First-principles data

the gas-phase dissociation Cu(nacnac)(NH3)⁻ (in loosely held pieces) → Cu(NH3)⁻ (as loosely held pieces) + nacnac, nacnac: N,N'-dimethyl-2,4-pentanediiminato
functional: ωB97M-V//ωB97X-D3(BJ)
remark: not checked against measurements; the ion is at best metastable; a dipole-bound anion wouldn't show in this basis
energy of dissociation at 0 K: 2.27 eV

gas-phase dissociation Pt(MeCp)HMe2⁻ (rearranged) → Pt(MeCp)HMe + CH3⁻
functional: ωB97M-V//ωB97X-D3(BJ)
remark: not checked against measurements
energy of dissociation at 0 K: 2.38 eV

gas-phase dissociation CoCp(NMe3)⁺ → CoCp⁺ + NMe3
functional: ωB97M-V//ωB97X-D3(BJ)
remark: not checked against measurements
energy of dissociation at 0 K: 2.55 eV

gas-phase dissociation Y(iPr)Cl2⁺ → Y(iPr)Cl⁺ + Cl
functional: ωB97M-V//ωB97X-D3(BJ)
remark: not checked against measurements
energy of dissociation at 0 K: 3.37 eV

the gas-phase dissociation Ti(vinyl)(NMe2)3⁺ (rearranged) → Ti(vinyl)(NMe2)2 + NMe2⁺ (rearranged)
functional: ωB97M-V//ωB97X-D3(BJ)
remark: not checked against measurements
energy of dissociation at 0 K: 1.99 eV

the gas-phase dissociation Ni(OH)(iPr-amd)⁺ → Ni(OH)⁺ + iPr-amd, iPr-amd: N,N'-diisopropylacetamidinato
functional: ωB97M-V//ωB97X-D3(BJ)
remark: not checked against measurements; a ground state's spin is unsure
energy of dissociation at 0 K: 4.78 eV

the gas-phase dissociation MnCp(CO)2(PH3)⁺ → MnCp(CO)2 + PH3⁺
functional: ωB97M-V//ωB97X-D3(BJ)
remark: not checked against measurements; the double hybrid and the other functionals disagree; a ground state's spin is unsure
energy of dissociation at 0 K: 4.56 eV

the gas-phase dissociation CoCp(PF3)⁺ → Co(PF3) + Cp⁺
functional: ωB97M-V//ωB97X-D3(BJ)
remark: not checked against measurements; a ground state's spin is unsure; spin-contaminated
energy of dissociation at 0 K: 5.11 eV

the gas-phase dissociation YCl2(NHtBu)⁺ (rearranged) → YCl(NHtBu)⁺ (rearranged) + Cl
functional: ωB97M-V//ωB97X-D3(BJ)
remark: not checked against measurements
energy of dissociation at 0 K: 2.92 eV

gas-phase dissociation BBr3(NHMe2)⁺ → BBr2(NHMe2) + Br⁺
functional: ωB97M-V//ωB97X-D3(BJ)
remark: not checked against measurements
energy of dissociation at 0 K: 6.94 eV

the gas-phase dissociation Co(CO)2(NO)(PMe3)⁻ → Co(CO)2(NO)⁻ + PMe3
functional: ωB97M-V//ωB97X-D3(BJ)
remark: not checked against measurements; spin-contaminated
energy of dissociation at 0 K: 0.52 eV

the gas-phase dissociation SbMe2(OiPr)⁻ → SbMe(OiPr) + CH3⁻
functional: ωB97M-V//ωB97X-D3(BJ)
remark: not checked against measurements; the ion is at best metastable
energy of dissociation at 0 K: 2.23 eV

gas-phase dissociation Ti(C5Me5)H3⁻ → TiH3⁻ + C5Me5
functional: ωB97M-V//ωB97X-D3(BJ)
remark: not checked against measurements
energy of dissociation at 0 K: 3.68 eV

elimination of a neutral Cl atom from gaseous HfCl$_{2}$(NH$_{3}$)⁻ (a loosely bound anionic complex) to form HfCl(NH$_{3}$)⁻
functional: ωB97M-V//ωB97X-D3(BJ)
remark: not checked against measurements; a ground state's spin is unsure
energy of dissociation at 0 K: 5.54 eV

gas-phase dissociation MgPhCl⁺ (rearranged) → MgPh⁺ + Cl
functional: ωB97M-V//ωB97X-D3(BJ)
remark: not checked against measurements
energy of dissociation at 0 K: 3.12 eV

the gas-phase dissociation ZrCp(NMe2)2⁺ → ZrCp(NMe2) + NMe2⁺ (rearranged)
functional: ωB97M-V//ωB97X-D3(BJ)
remark: not checked against measurements
energy of dissociation at 0 K: 4.37 eV